With DFT-r2SCAN, we obtain for Hf4InC2Bi [P-6m2] a field gradient Vzz (Bi) of -43.8 ×10²¹ V/m², a field gradient's asymmetry (Bi) of 0.00, a quadrupole coupling size (Bi) of 447 MHz and a highest NQR line (Bi) of 74.5 MHz.
Calculations on La2InBi4 intermetallic [P-4m2] with r2SCAN+rVV10 yield a states at the Fermi level of 0.26 per eV per atom.
With DFT-r2SCAN, we obtain for the 193Ir Mössbauer effect in V5Ru4Ir intermetallic [P4/mmm] an isomer shift against Ir metal (Ir) of 1.00 mm/s.
Calculations on elpasolite ErF6NaRb2 with DFT-r2SCAN yield a mean Bader charge (Rb) of 0.91 e, a mean Bader charge (Na) of 0.90 e, a mean Bader charge (Er) of 2.31 e and a mean Bader charge (F) of -0.84 e.